First-principles data

| crystal | space group | case | theory | result |
|---|---|---|---|---|
| Ru2Co11NiZn2 | I4/mmm | -2% (001) biaxial strain | PBEsol | density of states within about 0.4 eV of the Fermi level 1.533 states/eV per atom; spin polarisation near the Fermi level -25.40 %; largest spin moment on one atom 1.341 μB; energy relative to the unstrained cell 7.730 meV/atom; mean in-plane stress, positive in tension -5.806 GPa |
| GeIn4STe6 | P-3m1 | - | r2SCAN+rVV10 | density of states within about 0.4 eV of the Fermi level 0.252 states/eV per atom |
| Mn3Co4Ge | P4/mmm | - | r2SCAN | density of states within about 0.4 eV of the Fermi level 0.688 states/eV per atom; spin polarisation near the Fermi level 39.42 %; largest spin moment on one atom 3.333 μB; energy relative to the I4/mmm order 28.95 meV/atom |
| Co6PdGe4 | P3m1 | - | HSE12 | density of states within about 0.4 eV of the Fermi level 0.262 states/eV per atom; spin polarisation near the Fermi level -13.47 %; largest spin moment on one atom 2.137 μB |